DFT results

amorphous Ga-Zn oxide (Ga:Zn = 1:5), Ga atom (bonded to 4 O; 2.31 Å from the defect) at an O vacancy holding two H (charge +2; as one H on metal and a hydroxyl; the missing O was bonded to 2 Ga and 1 Zn; nearest metals Ga at 1.4 Å, Zn at 1.9 Å, Ga at 2.3 Å, Zn at 3.6 Å and Zn at 3.6 Å); DFT-r2SCAN (remark: such values missed their lab check; a learned potential made the glass; includes a lasting rearrangement of the glass); C_Q (e²qQ/h) of ⁷¹Ga: 25.3 MHz; EFG tensor asymmetry: 0.37
amorphous InGaZnO4 of low density (5.53 g/cm³), Ga atom (bonded to 4 O; 2.60 Å from the defect) at an O vacancy (charge 0; the missing O was bonded to 1 In, 1 Ga and 1 Zn; nearest metals Zn at 2.2 Å, In at 2.2 Å, Ga at 2.6 Å, Zn at 3.2 Å and Zn at 3.3 Å); DFT-r2SCAN (remark: such values missed their lab check; a learned potential made the glass; it may ionize in a larger cell); C_Q (e²qQ/h) of ⁷¹Ga: 19.7 MHz; EFG tensor asymmetry: 0.86
Ga$_{2}$O$_{3}$ (amorphous), Ga atom (bonded to 4 O at 1.86 to 1.90 Å) (the higher in coupling of 2 such), no defects, quench #3; HSE06 on r2SCAN geometries (remark: such values missed their lab check; a learned potential made the glass); C_Q (e²qQ/h) of ⁷¹Ga: 19.4 MHz
amorphous InGaZnO_x (In/Ga/Zn molar ratio 1/3/2), Ga atom (bonded to 4 O at 1.81 to 1.92 Å) (the higher in coupling of 2 such), no defects, quench #5; LAK on r2SCAN geometries (remark: such values missed their lab check; a learned potential made the glass); C_Q (e²qQ/h) of ⁷¹Ga: 19.8 MHz
non-crystalline Ga-Zn oxide of metal composition Ga:Zn = 1:1, Ga atom (bonded to 4 O at 1.83 to 1.92 Å) (the higher in coupling of 2 such), no defects, quench #2; HSE06 on r2SCAN geometries (remark: such values missed their lab check; a learned potential made the glass); C_Q (e²qQ/h) of ⁷¹Ga: 19.2 MHz
amorphous In-Ga-Zn oxide (In:Ga:Zn = 1:1:2), Ga atom (bonded to 4 O; 3.52 Å from the defect) at interstitial H (charge +1; as a hydroxyl; nearest metals Zn at 2.3 Å, In at 2.6 Å, In at 2.8 Å, Ga at 2.8 Å and Zn at 3.3 Å); HSE06 on r2SCAN geometries (remark: such values missed their lab check; a learned potential made the glass); C_Q (e²qQ/h) of ⁷¹Ga: 17.4 MHz
non-crystalline In-Ga oxide of metal composition In:Ga = 1:1, Ga atom (bonded to 5 O; 3.58 Å from the defect) at an O vacancy holding one H (charge +1; as H on metal; the missing O was bonded to 1 In and 2 Ga; nearest metals Ga at 1.8 Å, Ga at 2.2 Å, In at 2.5 Å, Ga at 2.8 Å and In at 3.6 Å); HSE06 on r2SCAN geometries (remark: such values missed their lab check; a learned potential made the glass); C_Q (e²qQ/h) of ⁷¹Ga: 14.4 MHz
non-crystalline In-Ga oxide of metal composition In:Ga = 3:1, Ga atom (neighbours O at 1.91, 1.91, 1.92 and 1.93 Å; H at 1.68 Å; nearest metal Ga at 3.21 Å; 1.68 Å from the defect) at interstitial H (charge -1; as H on metal; nearest metals Ga at 1.7 Å, In at 1.7 Å, Ga at 2.6 Å, In at 2.9 Å and In at 3.4 Å); HSE06 on r2SCAN geometries (remark: such values missed their lab check; a learned potential made the glass; usually not the lowest form at this charge; includes a lasting rearrangement of the glass); C_Q (e²qQ/h) of ⁷¹Ga: 15.9 MHz; EFG tensor asymmetry: 0.22
amorphous In-Ga-Zn oxide (In:Ga:Zn = 1:2:1), Ga atom (bonded to 5 O at 1.85 to 2.04 Å) (the higher in coupling of 2 such), defect-free, quenched sample 2; HSE06 on r2SCAN geometries (remark: such values missed their lab check; a learned potential made the glass); C_Q (e²qQ/h) of ⁷¹Ga: 13.7 MHz
amorphous InGaZnO_x (In/Ga/Zn molar ratio 1/1/4), Ga atom (bonded to 4 O at 1.79 to 1.91 Å), no defects, quench #4; HSE06 on r2SCAN geometries (remark: such values missed their lab check; a learned potential made the glass); C_Q (e²qQ/h) of ⁷¹Ga: 19.6 MHz
amorphous InGaZnO_x (In/Ga/Zn molar ratio 2/1/2), Ga atom (bonded to 4 O at 1.79 to 1.89 Å), no defects, quench #4; r2SCAN with semicore states (remark: such values missed their lab check; a learned potential made the glass); C_Q (e²qQ/h) of ⁷¹Ga: 15.6 MHz
non-crystalline Ga-Zn oxide of metal composition Ga:Zn = 5:1, Ga atom (bonded to 5 O; 3.48 Å from the defect) at an O vacancy (charge +2; the missing O was bonded to 2 Ga and 1 Zn; nearest metals Ga at 2.0 Å, Zn at 2.4 Å, Ga at 2.9 Å, Ga at 3.0 Å and Ga at 3.1 Å); LAK on r2SCAN geometries (remark: such values missed their lab check; a learned potential made the glass; includes a lasting rearrangement of the glass); C_Q (e²qQ/h) of ⁷¹Ga: -8.6 MHz
amorphous InGaZnO_x (In/Ga/Zn molar ratio 2/3/1), Ga atom (bonded to 5 O; 2.63 Å from the defect) at interstitial H (charge -1; as a hydroxyl; nearest metals Ga at 2.5 Å, Ga at 2.6 Å, Ga at 2.6 Å, In at 2.9 Å and In at 2.9 Å); DFT-r2SCAN (remark: such values missed their lab check; a learned potential made the glass; it may ionize in a larger cell; metals trap two of the electrons, and in HSE06 such forms are almost never as stable as charge +1; the sign means little, as η is near 1); C_Q (e²qQ/h) of ⁷¹Ga: 25.6 MHz; EFG tensor asymmetry: 1
amorphous InGaZnO_x (In/Ga/Zn molar ratio 2/2/1), Ga atom (neighbours O at 1.82, 1.82 and 1.91 Å; H at 1.54 Å; nearest metal In at 3.01 Å; 1.54 Å from the defect) at interstitial H (charge -1; as H on metal; nearest metals Ga at 1.5 Å, Ga at 2.5 Å, In at 2.6 Å, In at 3.0 Å and In at 3.1 Å); HSE06 on r2SCAN geometries (remark: such values missed their lab check; a learned potential made the glass; usually not the lowest form at this charge; includes a lasting rearrangement of the glass); C_Q (e²qQ/h) of ⁷¹Ga: 27.4 MHz; EFG tensor asymmetry: 0.79
non-crystalline In-Ga oxide of metal composition In:Ga = 1:2, Ga atom (bonded to 4 O; to 6 O without the defect; 2.32 Å from the defect) at an O vacancy (charge 0; the missing O was bonded to 4 Ga; nearest metals Ga at 1.8 Å, Ga at 2.1 Å, Ga at 2.3 Å, Ga at 2.3 Å and Ga at 3.2 Å); DFT-r2SCAN (remark: such values missed their lab check; a learned potential made the glass); C_Q (e²qQ/h) of ⁷¹Ga: 27.9 MHz; EFG tensor asymmetry: 0.57
amorphous InGaZnO_x (In/Ga/Zn molar ratio 2/1/1), Ga atom (with a share of the trapped electrons; neighbours O at 1.82, 1.94 and 2.02 Å; nearest metal Zn at 2.34 Å; 2.41 Å from the defect) at interstitial H (charge -1; as a hydroxyl; nearest metals Ga at 2.4 Å, In at 2.7 Å, In at 2.7 Å, In at 2.8 Å and In at 2.8 Å); HSE06 on r2SCAN geometries (remark: such values missed their lab check; a learned potential made the glass; metals trap two of the electrons, and in HSE06 such forms are almost never as stable as charge +1); C_Q (e²qQ/h) of ⁷¹Ga: -36.4 MHz; EFG tensor asymmetry: 0.45